Calculated properties

According to hybrid DFT (HSE06), interstitial H near the interface of amorphous La2O3 on amorphous HfO2 (6.3 Å into the amorphous La2O3 from interface 2, bonded to 1 O at charge +1, bonded to 4 La at charge -1) (remark: one site in one model; the H stays a proton, with its electrons on the stack's own atoms) has a net spin moment (charge state 0) of 1 μB, a length of the H atom's shortest bond, to O (charge state 0) of 0.982 Å, an intrinsic atomic orbital (IAO) charge of the H atom (charge state 0) of 0.30 e and a largest Hirshfeld spin of one atom, on La (charge state 0) of 0.21 μB.
At the r2SCAN on HSE06 geometries level, C on O's site next to Mg on Zr's site in monoclinic ZrO2 in P21/c (charge 0, spin 1, on the O site with 3 Zr at a mean 2.09 Å, about C1 symmetry, nucleus: O with 1 C at 1.32 Å, 1 Mg at 2.16 Å and 2 Zr at 2.21 to 2.75 Å, 1.32 Å from the atom with the most spin) shows a quadrupole coupling eQVzz/h of ¹⁷O of -5.55 MHz and a net spin on the atom (in its Voronoi cell) of 0.277 electrons.
According to hybrid DFT (HSE06), a Si dangling bond (backed by three N) after S addition, near the SiO₂/Si₃N₄ interface (6.8 angstroms inside the Si₃N₄ (amorphous) from interface 1) (remark: one site in one model; the site was built around H, so may be tight; a lower structure may be missing; the passivant doesn't stay bonded at the defect; the defect moves or rebonds away from this site; its rebonding leaves an atom further out short of a bond; not checked against measurements) has a binding energy (positive if bound) relative to a free S atom (Fermi level at the VBM of amorphous Si3N4) of 2.79 eV.
According to r2SCAN molecular dynamics, the recoil ejection of Cl from the surface of HCl-treated Si(110) (starting termination of one H per top Si, uptake of 1.6 HCl per nm²) (kick along the outward normal to the Cl atom, which has 1 Cl-Si bond to the surface and is outermost, 1.25 nm² cell at 0 K, one trajectory after a recoil of 4.276 eV, the departing fragment being the kicked atoms with any ligands that hung on them, less any that have broken away) has a force pulling the departing fragment back (at 221.21 fs) of -2.06 eV/Å.
According to ωB97M-V/SMD//B3LYP-D4, acid hydrolysis of the Sn–O bond in the SnO cluster model Sn(OH)-OSnOH by aqueous H₃O⁺ (3 additional explicit water molecules, 1 M etchant, hydrolysis) (remark: this method missed its lab check; includes the metal's uptake of water; the metal may hold too few waters; forms with a further bridge, which can be much lower, were left out) has an electronic energy of the reactant complex relative to the separated reactants of -183.1 kJ/mol and an electronic energy of the product complex relative to the separated reactants of -162.8 kJ/mol.
According to a mean-field microkinetic model on optB88-vdW//rev-vdW-DF2 (worse than guessing on published processes), thermal ALD of Al₃Ta on Al-terminated Al₃Ta(110) using TaI₅, Al(CH₃)₃ and H₂ in sequence (doses: 10 Pa for 2 s then 100 Pa for 10 s then 100 Pa for 10 s, with 5 s purges) (remark: this model missed its lab check; growth from the precursor alone may be false; saturation is unsure, as dense layers rebuild the surface; no growth of Al3Ta, with solid TaC favoured; that may be false, as this functional puts deposition too far uphill; a gap in growth may be false, as a full layer can jam in the model) has a net Ta growth per cycle (300 °C) of 0.0053 atoms/nm².
At the one-shot HSE06 on r2SCAN+rVV10 orbitals and geometries level, a free-standing (011) film of 8 cation layers cut from polar orthorhombic (Pca21) HfO2 (polar axis c, with 3 H2O taken up on each face and 1 × (H⁺ taken off on the positive face and H⁺ added on the negative face) per 37 Å² cell) (remark: not checked against measurements; the bare film is only metastable) shows an energy change from the bare film (per cell, taking up H2O, negative if favorable) of -8.370 eV.
According to optB88-vdW//rev-vdW-DF2, the surface reaction Rh(CH₂CHCH₂)₃_ads → Rh(CH₂CHCH₂)₂_ads + CH₂CHCH₂_ads on Rh(211) with an O precoverage of 7.9 × 10¹⁴ atoms/cm² (periodic surface cell of 1.78 square nanometres) (remark: the same calculation in rev-vdW-DF2 missed its lab check on clean surfaces' barriers) has an activation barrier from the adsorbed reactant of 0.26 eV and an energy of the transition state relative to the gas-phase reactant of -1.72 eV.
At the r2SCAN on r2SCAN+rVV10 geometries level, a surface Ga atom (bonded to 3 N, and to O of the adsorbate; 0.1 Å below the adsorbate-free surface's top heavy atom) beside intact adsorbed MeOH on bare (10-10) face of GaN (θ = 1.01 nm⁻²) (remark: at best metastable, as a reacted form is lower) shows a Bader charge of Ga (ground state) of 1.63 e and a Bader charge of Ga (with the core hole, counting its charge) of 1.96 e.
At the hybrid DFT (HSE06) level, Au_Sn in rutile tin dioxide in P4₂/mnm (charge 0, spin 1/2, about C2h symmetry, nucleus: O with 2 Sn at 2.01 to 2.02 Å and 1 Au at 2.20 Å, 2.2 Å from the atom with the most spin, mean of 2 alike) shows an isotropic ¹⁷O hyperfine coupling a of -103 MHz, an axial ¹⁷O hyperfine coupling b (A∥ = a + 2b) of -35.3 MHz, a quadrupole coupling eQVzz/h of ¹⁷O of 7.83 MHz, a field-gradient asymmetry η of 0.14, a net spin on the atom (in its Voronoi cell) of 0.216 electrons and a net s spin on the atom (in its PAW sphere) of 0.013 electrons.
At the rev-vdW-DF2 level, the Zn_5 cluster on α-cristobalite SiO₂(101) (2.4 OSiMe3/nm², 2.4 OH/nm²) (putative global minimum, unreacted with the surface) (remark: the same calculation in r2SCAN+rVV10 missed its lab check; an atom lies within the surface; includes the cost of raising sunken adatoms to the surface) shows a binding energy per atom against isolated adatoms (positive if bound) of 0.09 eV and an energy to detach one atom as an isolated adatom of 0.16 eV.
At the DFT (LDA) level, a BaTiO₃/BaSnO₃ superlattice (perovskite structure, (111) orientation) (alternating slabs of 3 and 1 cation planes, no applied stress, R-3m, pseudocubic basis (a ≤ b ≤ c)) (remark: the same calculation in r2SCAN+rVV10 missed its lab check; functionals disagree on whether it's polar) shows a soft-mode frequency along a of 44 cm-1, a soft-mode frequency along b of 44 cm-1, a soft-mode frequency along c of 44 cm-1, a soft-mode share of the ionic permittivity along a of 0.93, a soft-mode share of the ionic permittivity along b of 0.93 and a soft-mode share of the ionic permittivity along c of 0.93.